First-principles data

compound & space group & functional & remark & result & experimental value \\
\hline
rock-salt vanadium carbide & #225 & DFT (r2SCAN) & - & ρ$_{calc}$ 5.87 g/cc; decomposition energy ΔE$_d$ (compound minus competing phases) 72 meV atom⁻¹; cohesive energy per atom 6.68 eV per atom; DOS(E$_F$) 0.54 per eV per atom & density = 5.71 g/cm³ (cubic, theoretical (fully dense)), cohesive energy = 6.93 eV per atom (NaCl type) \\
AuCu3-type YSn3 & Pm-3m & DFT (r2SCAN) & - & shear modulus G 18 GPa; Young modulus 49 GPa & - \\
In$_{0.6875}$Al$_{0.3125}$As–CdS$_{0.375}$Se$_{0.625}$ heterointerface, (110) orientation, at the in-plane lattice constant of InP & - & HSE06+SOC & - & barrier height for holes going from In$_{0.6875}$Al$_{0.3125}$As to CdS$_{0.375}$Se$_{0.625}$ 0.863 eV; calculated E$_g$(In$_{0.6875}$Al$_{0.3125}$As) 1.02 eV; calculated E$_g$(CdS$_{0.375}$Se$_{0.625}$) 1.56 eV & - \\
Ti$_2$Sn$_3$ & #64 & DFT (r2SCAN) & - & bulk modulus 95 GPa & - \\
Fm-3m Al(111) on Fm-3m SrTe(100) & - & r²SCAN+rVV10 & - & shortest film–substrate distance 2.90 Å; interfacial dipole shift 0.796 eV & - \\
2D heterostructure PbI$_2$/PtSTe & - & r²SCAN+rVV10 with HSE06 band edges & this method failed a lab check: barrier for holes & barrier height for holes going from PtSTe to PbI$_2$ 1.82 eV & - \\
ZrO$_2$(110) (P2$_1$/c) with a NiB(010) (Cmcm) overlayer & - & r²SCAN+rVV10 with HSE06 band edges & this method failed a lab check: a barrier's change between two metals on one substrate & E$_c$ − E$_F$ at the interface 2.10 eV; E$_F$ − E$_v$ at the interface 3.10 eV & - \\
Mo$_3$B$_2$(201) (P4/mbm)/HfO$_2$(100) (P4$_2$/nmc) interface & - & r²SCAN+rVV10 & this method failed a lab check: work of separation & work of separation 2.00 J/m^2 & - \\